{"formula": "abstraction reaction SiH2I2 + GeH3 → SiH2I + GeH3I in the gas phase", "xc": "ωB97X-D3(BJ)", "reacting Si-I bond length in reactant 1 [Å]": 2.41, "Mayer bond order of the reacting Si-I bond in the first reactant": 1.18, "Si partial charge in the first reactant (Hirshfeld scheme) [e]": 0.24}
{"formula": "the gas-phase ligand exchange SiBr4 + SiH2I2 → SiBr3I + SiH2BrI", "xc": "ωB97X-D3(BJ)", "r(Si–I) for the bond formed in the first product [Å]": 2.39, "MBO of the newly formed Si–I bond in product 1": 1.25, "Si Hirshfeld charge (first product) [e]": 0.23, "interatomic distance R(Si-Br) of the newly created bond in the second product [Å]": 2.20, "Mayer bond order (MBO) of the newly formed Si–Br bond in the second product": 1.17, "Hirshfeld atomic charge of Si in the second reaction product [e]": 0.27}